Calculated properties

| Crystal | Space group | Method | Result |
|---|---|---|---|
| orthorhombic Li2N4WZr | No. 31 | r²SCAN | magnitude of e²qQ/h at the Zr site 17.3 MHz; highest pure quadrupole resonance frequency of zirconium 5.18 MHz; Vzz(W) 27.4 ×10²¹ V/m²; EFG asymmetry parameter η at the W site 0.49 |
| trigonal CaCl6KV | No. 163 | r2SCAN+U+rVV10 | magnitude of e²qQ/h at the Ca site 1.27 MHz; highest pure quadrupole resonance frequency of calcium 0.272 MHz; Vzz(V) 7.40 ×10²¹ V/m²; EFG asymmetry parameter η at the V site 0.00; magnitude of e²qQ/h at the V site 9.31 MHz; highest pure quadrupole resonance frequency of vanadium 1.99 MHz |
| MgIn6Ga8 | R-3 | r²SCAN | magnitude of e²qQ/h at the In site 64.6 MHz; highest pure quadrupole resonance frequency of indium 10.0 MHz |
| hexagonal Al3Gd3Ge2Rh | No. 189 | r²SCAN | magnitude of e²qQ/h at the Ge site 50.3 MHz; highest pure quadrupole resonance frequency of germanium 8.38 MHz |
| triclinic C5H9CuNO5 | No. 2 | r2SCAN+rVV10 | magnitude of e²qQ/h at the Cu site 90.7 MHz; highest pure quadrupole resonance frequency of copper 45.4 MHz |
| Sc3Hf2NbN6 | C2/m | r²SCAN | magnitude of e²qQ/h at the Nb site 6.45 MHz; highest pure quadrupole resonance frequency of niobium 1.04 MHz |
| tetragonal Ga3La2NiPt4 | No. 115 | r²SCAN | magnitude of e²qQ/h at the Ni site 11.2 MHz; highest pure quadrupole resonance frequency of nickel 5.62 MHz |
| CsCuPaTe3 | Cmcm | r2SCAN+rVV10 | magnitude of e²qQ/h at the Cu site 2.36 MHz; highest pure quadrupole resonance frequency of copper 1.22 MHz |